DFT results

Calculations on Mg16TeSe12S3 (space group No. 194) (ion: Mg, by: vacancy, directions: 1) with a search for hops corrected in HSE06 (with a learned potential, which alone relaxed some or all structures) yield a Mg vacancy migration barrier along the lowest-energy path (HSE06) of 0.12 eV.